We ran r²SCAN on orthorhombic Cr1 Mg1 N4 Zn2 [#31] and found that its elastic constant C44 is 57.5 GPa, its elastic constant C55 is 64.6 GPa and its elastic constant C66 is 65.8 GPa.
When monoclinic Hf1 O7 Si2 V1 [#5] is calculated with r2SCAN+U and HSE06, the elastic constant C46 is 19.9 GPa.
When monoclinic Co1 O12 Ti1 V4 [#5] is calculated with r2SCAN+U and HSE06, the elastic constant C46 is -3.3 GPa.
We ran r²SCAN on orthorhombic Al1 La3 Mg1 O8 Sr1 [#38] and found that its elastic constant C44 is 91.3 GPa, its elastic constant C55 is 92.2 GPa and its elastic constant C66 is 95.7 GPa.
We ran r2SCAN+rVV10 and r2SCAN on orthorhombic As1 Ba1 Mg1 Sb1 Sr1 [#36] and found that its elastic constant C11 is 71.9 GPa, its elastic constant C12 is 18.5 GPa, its elastic constant C13 is 28.4 GPa, its elastic constant C22 is 53.9 GPa, its elastic constant C23 is 26.4 GPa and its elastic constant C33 is 68.9 GPa.
When monoclinic C1 K3 O8 V1 [#8] is calculated with r²SCAN, the elastic constant C46 is -0.4 GPa.
We ran r²SCAN on Cu2InAlSe2S2 [C2] and found that its elastic constant C11 is 120 GPa, its elastic constant C12 is 61.2 GPa, its elastic constant C13 is 37.8 GPa, its elastic constant C22 is 97.5 GPa, its elastic constant C23 is 61.3 GPa and its elastic constant C33 is 117 GPa.
When tetragonal Bi1 Ga1 Hf2 Pd2 [#122] is calculated with r²SCAN, the elastic constant C11 is 182 GPa, the elastic constant C12 is 102 GPa, the elastic constant C13 is 99.3 GPa, the elastic constant C33 is 182 GPa, the elastic constant C44 is 65.9 GPa and the elastic constant C66 is 66.2 GPa.
We ran r²SCAN on CaAlSiN3 [P21] and found that its elastic constant C44 is 91.3 GPa, its elastic constant C55 is 72.3 GPa, its elastic constant C66 is 120 GPa, its elastic constant C15 is 6.4 GPa, its elastic constant C25 is -4.3 GPa and its elastic constant C35 is 1.1 GPa.
When orthorhombic Cu2 Mg1 S2 Se2 Si1 [#42] is calculated with r²SCAN, the elastic constant C11 is 123 GPa, the elastic constant C12 is 43.3 GPa, the elastic constant C13 is 62.6 GPa, the elastic constant C22 is 124 GPa, the elastic constant C23 is 56.0 GPa and the elastic constant C33 is 91.5 GPa.
When Ca2LaRuO6 [Pc] is calculated with r2SCAN and HSE06, the elastic constant C46 is 6.0 GPa.
When orthorhombic O7 P2 V1 [#43] is calculated with r2SCAN+U and HSE06, the elastic constant C44 is 27.1 GPa, the elastic constant C55 is 39.9 GPa and the elastic constant C66 is 46.4 GPa.
We ran r²SCAN on rhombohedral Bi1 Ga1 Mg2 O6 [#146] and found that its elastic constant C15 is -13.6 GPa.
When CaZnSiO4·H2O [Cc] is calculated with r²SCAN, the elastic constant C44 is 52.5 GPa, the elastic constant C55 is 38.0 GPa, the elastic constant C66 is 57.5 GPa, the elastic constant C15 is 4.1 GPa, the elastic constant C25 is 1.1 GPa and the elastic constant C35 is -8.2 GPa.
We ran r2SCAN+rVV10 and r2SCAN on Cd3SeS2 [Fdd2] and found that its elastic constant C44 is 23.5 GPa, its elastic constant C55 is 23.5 GPa and its elastic constant C66 is 8.3 GPa.
We ran r²SCAN on orthorhombic B1 Cu1 Se2 [#33] and found that its elastic constant C44 is 50.8 GPa, its elastic constant C55 is 46.8 GPa and its elastic constant C66 is 54.4 GPa.
When monoclinic Ag3 S2 Sb1 Se2 [#5] is calculated with r2SCAN+rVV10 and r2SCAN, the elastic constant C11 is 53.1 GPa, the elastic constant C12 is 31.6 GPa, the elastic constant C13 is 29.0 GPa, the elastic constant C22 is 44.9 GPa, the elastic constant C23 is 37.3 GPa and the elastic constant C33 is 67.7 GPa.
We ran r2SCAN+U and HSE06 on SrCoRuO6 [P312] and found that its elastic constant C11 is 234 GPa, its elastic constant C12 is 123 GPa, its elastic constant C13 is 59.5 GPa, its elastic constant C33 is 113 GPa, its elastic constant C44 is 39.0 GPa and its elastic constant C15 is -18.8 GPa.
When tetragonal Ba2 Bi1 O1 Sb1 Sr2 [#107] is calculated with r2SCAN+rVV10 and r2SCAN, the elastic constant C11 is 82.7 GPa, the elastic constant C12 is 26.8 GPa, the elastic constant C13 is 21.1 GPa, the elastic constant C33 is 66.8 GPa, the elastic constant C44 is 20.3 GPa and the elastic constant C66 is 41.0 GPa.
When Ge4SiS6 [Cc] is calculated with r2SCAN+rVV10 and r2SCAN, the elastic constant C44 is 6.3 GPa, the elastic constant C55 is 10.5 GPa, the elastic constant C66 is 5.2 GPa, the elastic constant C15 is -3.5 GPa, the elastic constant C25 is -0.7 GPa and the elastic constant C35 is -7.1 GPa.
When orthorhombic As1 Ir1 S1 [#29] is calculated with r²SCAN, the elastic constant C44 is 101 GPa, the elastic constant C55 is 98.9 GPa and the elastic constant C66 is 101 GPa.
We ran r²SCAN on tetragonal Ag2 Cd1 O4 Si1 [#82] and found that its elastic constant C11 is 162 GPa, its elastic constant C12 is 107 GPa, its elastic constant C13 is 74.0 GPa, its elastic constant C33 is 118 GPa, its elastic constant C44 is 15.2 GPa and its elastic constant C66 is 6.9 GPa.
When GeSiON2 [P21] is calculated with r²SCAN, the elastic constant C11 is 218 GPa, the elastic constant C12 is 38.6 GPa, the elastic constant C13 is 66.8 GPa, the elastic constant C22 is 292 GPa, the elastic constant C23 is 21.0 GPa and the elastic constant C33 is 183 GPa.
When BaSrMgSb2 [Cmc21] is calculated with r2SCAN+rVV10 and r2SCAN, the elastic constant C44 is 16.7 GPa, the elastic constant C55 is 28.1 GPa and the elastic constant C66 is 34.2 GPa.